{"compound": "tetragonal lithium yttrium fluoride", "observed": "band gap = 10.0 eV (scheelite), band gap = 10.3 eV (scheelite, single crystal)", "method": "HSE06", "calculated smallest direct band-gap energy E_g,dir [eV]": 10.34, "calculated E_gap with SO coupling [eV]": 10.33}
{"compound": "terbium borate (TbBO3)", "space_group": "Ama2", "method": "HSE06", "remark": "4f levels left out", "calculated smallest direct band-gap energy E_g,dir [eV]": 6.90}
{"compound": "Ni(BrO4)2·6H2O", "space_group": "P-3", "method": "HSE06", "calculated smallest direct band-gap energy E_g,dir [eV]": 5.15}
{"compound": "Sn3SeS3", "space_group": "P21/m", "method": "HSE06", "calculated smallest direct band-gap energy E_g,dir [eV]": 0.18, "calculated E_gap with SO coupling [eV]": 0.18, "calculated min. direct gap (incl. SOC) [eV]": 0.18}